r2SCAN+rVV10 run on Ge(111), with one H on each top Ge atom, etch step (*Ge)SiCl3 + HF(g) + H2O(g) → *GeH + H2O(g) + SiCl3F(g) (HF breaking the last Si-Ge back bond, with H2O as the proton's relay), 1.25 nm² cell finished: newly formed Ge–H bond distance in the product state = 1.54 Å